Q: What does r2SCAN+rVV10 give for AlN(10-10), with one OH on each top Al and one H on each top N, after adsorbing 4.3 HF per nm² (0.93 nm² cell) (remark: a rebuilt layer, which a real surface needn't reach; from a provisional projection; the starting surface has a lower form)?
A: The mean ICOHP per F–Al bond, added F with 1 Al neighbours is -7.13 eV and the ICOBI_avg (F–Al) for added F with 1 F–Al bonds is 0.55.